* Fe-Co-Pt-Ni compound Fe5Co6Pt2Ni [P4mm, no. 99], -1.5% [110] uniaxial strain: PET-OMat-S (machine-learned potential) total energy per atom referenced to zero strain 1.293 meV/atom, applied uniaxial stress (σ > 0 for tension) -2.274 GPa
* Ba2TiSnO6 [P4/mmm], -1.2% uniaxial strain along [001]: rigid-ion Morse (force field) total energy per atom referenced to zero strain 1.133 meV/atom, applied uniaxial stress (σ > 0 for tension) -2.286 GPa